{"formula": "Ba₃Si₃ON₅Cl", "sg": "No. 9", "xc": "r²SCAN", "ΔE_hull [meV/atom]": 35, "cohesion energy [eV atom⁻¹]": 5.48, "crystallographic density D_x [g cm⁻³]": 4.73}